Calculated properties

MACE-MPA-0 (machine-learned potential) predicts that SrCu3Ge4O12 (space group Im-3) has a formation energy of -1.54 eV per atom.
r2SCAN+D3(BJ) predicts that CH3GeNO (space group Pnma) has a formation energy of -0.23 eV per atom.
vdW-DF3-opt1 gives ZnRh₃La₂ (space group R3̄m) a formation energy of -0.71 eV per atom.
r²SCAN gives ZnCuSrGe₂ (space group I4̄m2) a formation energy of -0.43 eV per atom.
HSE06 predicts that Pt₃CoCa₂ (space group C2/m) has a formation energy of -0.89 eV per atom.
PBEsol gives Cs₂S₅ (space group C2/m) a formation energy of -0.62 eV per atom.
optPBE-vdW predicts that FeMn₃Hf₂ (space group R3̄m) (remark: doubtful: it includes the strain energy of another functional's geometry) has a formation energy of -0.29 eV per atom.
SevenNet-l3i5 (machine-learned potential) gives RuP₄ (space group C222₁) a formation energy of -0.49 eV per atom.
MACE-MPA-0 (machine-learned potential) predicts that AgCa₂SbS₄ (space group Imma) (Imma-type order, 46% pairs of dissimilar atoms) has a formation energy of -1.08 eV per atom.
HSE06 predicts that CoRuTi₂Sb₂ (space group R3m) (remark: doubtful: it includes the strain energy of another functional's geometry) has a formation energy of -0.59 eV per atom.
r²SCAN gives HgPt₂Sc (space group P4/mmm) a formation energy of -0.73 eV per atom.
PBEsol gives Ag9Li (space group P4/m) a formation energy of -0.05 eV per atom.
vdW-DF-C09 predicts that Au2InBi (space group P4/mmm) (remark: doubtful: it includes the strain energy of another functional's geometry) has a formation energy of 0.06 eV per atom.
MS0 predicts that GaAlBAs3 (space group Cm) has a formation energy of -0.26 eV per atom.
In the lab, MnTe2 (Pa-3) shows a formation enthalpy of -30 kcal/mol (298 K). rev-vdW-DF2 predicts that MnTe2 (space group P63mc) has a formation energy of -0.19 eV per atom.
WC gives Cd₄Sb₂Te (space group I4/mmm) a formation energy of 0.38 eV per atom.
r²SCAN predicts that BaPbAl4Se4Te4 (space group C222) has a formation energy of -1.00 eV per atom.
LDA gives r-BS (space group R-3m) a formation energy of -0.52 eV per atom.
SevenNet-0 (machine-learned potential) predicts that SnHgCuNaTe₄ (space group I4̄) has a formation energy of -0.32 eV per atom.
PBEsol predicts that Cu₄NiRh₅ (space group P3m1) has a formation energy of 0.09 eV per atom.
PET-OMat-S (machine-learned potential) predicts that Ni₂FeTi (space group I4/mmm) has a formation energy of -0.30 eV per atom.
r²SCAN gives AlGa₅P₄As₂ (space group Cm) a formation energy of -0.53 eV per atom.
SevenNet-l3i5 (machine-learned potential) predicts that Co₃P (space group I4̄) has a formation energy of -0.39 eV per atom.
PET-OMat-S+D3(BJ) (machine-learned potential) gives B₄P₃As (space group R3m) a formation energy of -0.33 eV per atom.